- Sc3Ir4Al (P4/mmm): DFT-PBEsol volume 15 Å³/atom
- pyrochlore Lu2Ti2O7 (Fd-3m): DFT-HSE06 volume 11 Å³/atom
- Sr4Ge3N2 (P2_1/m): r2SCAN+rVV10 volume 23 Å³/atom
- NiCoO2 (R-3m): r2SCAN+U volume 9 Å³/atom
- orthorhombic MgSiN2 (Pna21): r2SCANh volume 11 Å³/atom
- Pd4BH2 (Cmmm): DFT-r2SCAN volume 11 Å³/atom
- Gd2MnAl3 (P63/mmc): DFT-r2SCAN volume 20 Å³/atom
- La2RuN3 (Immm): r2SCAN+rVV10 volume 15 Å³/atom